Calculated properties

[DFT-PBEsol] InGa₂SbAs₂ (P3m1, #156), Ga_As (q = 0) center (next to 3 Ga and 1 In), 24-atom cell, chemical potentials of the pure elements: formation energy = 1.4 eV
[PET-OMAD-S (machine-learned potential)] SnSiGe₂ (P3m1, #156), V_Ge (q = 0) center (next to 3 Ge and 1 Sn), 36-atom cell, chemical potentials of the pure elements: formation energy = 2.2 eV
[SevenNet-l3i5+D3(BJ) (machine-learned potential)] GaAlO₃ (R3, #146), Oᵢ (q = 0) center, 40-atom cell, chemical potentials of the pure elements: formation energy = 2.2 eV
[DFT-PBE] rock-salt hafnium mononitride, V_Hf (q = 0) center, N-rich environment, 32 atoms per supercell (remark: doubtful: it includes the strain energy of another functional's geometry): formation energy = -1.7 eV
[r2SCAN+D3(BJ)-ATM] In₂Al₂P₃As (Amm2, #38), V_Al (q = 0) center (next to 2 As and 2 P), 32-atom cell, chemical potentials of the pure elements: formation energy = 4.8 eV
[PET-OMat-S (machine-learned potential)] ZrOSe (P4/nmm), neutral H interstitial, 24-atom cell, from the pure elements: formation energy = 1.9 eV
[PET-OMat-S (machine-learned potential)] GeSc₂SeTe₃ (Imm2, #44), V_Se (q = 0) center, 35-atom cell, chemical potentials of the pure elements: formation energy = 2.1 eV
[DFT-PBE] InGaTe2, neutral In vacancy in a sheet, 36-atom cell, from the pure elements (remark: doubtful: it includes the strain energy of another functional's geometry): formation energy = 2.4 eV
[DFT-PBEsol] PbSi₃O₈ (C2, #5), Fᵢ (q = 0) center, 24-atom cell, chemical potentials of the pure elements: formation energy = 0.1 eV
[MACE-MPA-0+D3(BJ) (machine-learned potential)] BeBr₂ (beryllium bromide) (Ibam, #72), V_Br (q = 0) center, Be-rich environment, 30 atoms per supercell: formation energy = 1.3 eV
[AM05] MoGeSi (I4mm, #107), V_Mo (q = 0) center, 27-atom cell, chemical potentials of the pure elements (remark: doubtful: it includes the strain energy of another functional's geometry): formation energy = 3.3 eV
[DFT (LDA)] WMoS₃Se (P3m1, #156), V_W (q = 0) center (site 1 of 2), 36-atom cell, chemical potentials of the pure elements (remark: doubtful: it includes the strain energy of another functional's geometry): formation energy = 6.6 eV
[DFT (r2SCAN)] CsCl-type ZrRu, Zr_Ru (q = 0) center, Zr-rich environment, 32 atoms per supercell: formation energy = 1.3 eV
[MACE-MPA-0+D3(BJ) (machine-learned potential)] ZrCl4 (P2/c), neutral Cl vacancy (2-fold site), 30-atom cell, Zr-rich: formation energy = 0.7 eV
[MACE-MPA-0 (machine-learned potential)] HfZrTiN3 (P3m1), neutral Hf-on-Ti antisite, 24-atom cell, from the pure elements: formation energy = -0.1 eV
[PET-OMat-S (machine-learned potential)] Be₃Ga (P6̄m2, #187), V_Ga (q = 0) center, Be-rich environment, 48 atoms per supercell: formation energy = -0.5 eV
[DFT-PBEsol] HfTiC2 (R-3m), neutral Hf vacancy, 28-atom cell, from the pure elements: formation energy = 9.2 eV
[DFT-PBEsol] Al₂CS (R3̄m, #166), S_Al (q = 0) center, 28-atom cell, chemical potentials of the pure elements: formation energy = 3.3 eV
[DFT-PBE] R-phase BFO, V_Fe (q = 0) center, 30-atom cell, chemical potentials of the pure elements: formation energy = 3.0 eV
[PET-MAD-S 1.6 (machine-learned potential)] SnPbGe2Se4 (Pm), neutral Ge vacancy (site 1 of 2), 32-atom cell, from the pure elements (remark: doubtful: it includes the strain energy of another functional's geometry): formation energy = 1.2 eV
[DFT-PBE] InGa₂Bi₃ (P3m1, #156), Liᵢ (q = 0) center, 24-atom cell, chemical potentials of the pure elements (remark: doubtful): formation energy = -0.6 eV
[RPBE] MgAl₂S₂Se₂ (I4₁md, #109), Mgᵢ (q = 0) center, 28-atom cell, chemical potentials of the pure elements (remark: doubtful: it includes the strain energy of another functional's geometry): formation energy = 2.1 eV
[MACE-MPA-0 (machine-learned potential)] zinc-blende gallium(III) arsenide (F4̄3m, #216), V_Ga (q = 0) center, As-rich environment, 54 atoms per supercell: formation energy = 1.3 eV
[PW91] GaP (gallium(III) phosphide) (R3̄m, #166), V_P (q = 0) center, +0.75% biaxial (0001) strain, 28-atom supercell, P-rich conditions (remark: doubtful: it includes the strain energy of another functional's geometry): formation energy = 2.3 eV